As2BiSc3 (P63/mmc) (in the Sc3P2Bi lattice) was studied in r²SCAN, where its near-Fermi-level density of states (DOS, window half-width ≈ 0.4 eV) equals 0.302 states/eV per atom. Within GAM, InNi2 (Pnma) (+1% [001] uniaxial strain) is found to have a near-Fermi-level density of states (DOS, window half-width ≈ 0.4 eV) of 0.786 states/eV per atom. Ir2RhSe8 (P-1) was studied in vdW-DF2, where its near-Fermi-level density of states (DOS, window half-width ≈ 0.4 eV) equals 0.396 states/eV per atom. Co5Ni5Pd2 (C2/m) (-3% biaxial (010) strain at constant perpendicular cell length) was studied in r²SCAN, where its near-Fermi-level density of states (DOS, window half-width ≈ 0.4 eV) equals 0.819 states/eV per atom, its spin polarization near the Fermi level equals -68.05 %, its max. atomic spin moment m_s equals 1.981 Bohr magnetons, its ΔE vs. the undeformed cell equals 34.05 meV per atom and its ⟨σ_∥⟩ (tension positive) equals -16.86 GPa. Within HSE06, Cu3NiTi12 (I4/mmm) (+2% [110] uniaxial strain) is found to have a near-Fermi-level density of states (DOS, window half-width ≈ 0.4 eV) of 0.715 states/eV per atom, a ΔE vs. the undeformed cell of 2.538 meV per atom and a uniaxial stress (tension positive) of 2.615 GPa. In5GaAs2Sb4 (Pm) (+1% uniaxial strain along [010]) was studied in OFR2, where its near-Fermi-level density of states (DOS, window half-width ≈ 0.4 eV) equals 0.492 states/eV per atom. ordered Hf2.5Ti1.5Cr3 (Pm) was studied in r²SCAN, where its near-Fermi-level density of states (DOS, window half-width ≈ 0.4 eV) equals 1.123 states/eV per atom. Within r²SCAN, Pb2Sr (P21/m) (in the SrSb2 lattice) is found to have a near-Fermi-level density of states (DOS, window half-width ≈ 0.4 eV) of 0.631 states/eV per atom. CoGe2 (Cmce) (ε = +2% along [100], all other strain components zero) was studied in PBEsol, where its near-Fermi-level density of states (DOS, window half-width ≈ 0.4 eV) equals 0.462 states/eV per atom, its ΔE vs. the undeformed cell equals 4.041 meV per atom and its uniaxial stress (tension positive) equals 4.695 GPa. ordered Ta0.5Nb0.5N (Pm) (ordered Pm structure with 33% unlike-atom pairs) was studied in PBEsol, where its near-Fermi-level density of states (DOS, window half-width ≈ 0.4 eV) equals 0.137 states/eV per atom and its energy relative to the Pmm2 ordering with 25% unlike pairs equals -0.378 meV per atom. Within GFN1-xTB (tight binding), ordered Zr0.25Ti0.75Se3 (Cm) (+1% [100] uniaxial strain) is found to have a near-Fermi-level density of states (DOS, window half-width ≈ 0.4 eV) of 0.615 states/eV per atom. FeO4Rh (Imm2) was studied in PBEsol, where its near-Fermi-level density of states (DOS, window half-width ≈ 0.4 eV) equals 0.559 states/eV per atom and its max. atomic spin moment m_s equals 1.287 Bohr magnetons.